First-principles data

With HSE06+D3(BJ), we obtain for Bi2Sb3GaTe9 (Cm) a calculated min. direct gap of 0.637 eV.

Calculations on antimony incorporated on the zinc sublattice (SbZn) in Sr2ZnTeO6 (C2/m) (1 out of 4) with r2SCAN+rVV10 yield an energy of substitution of 3.64 eV.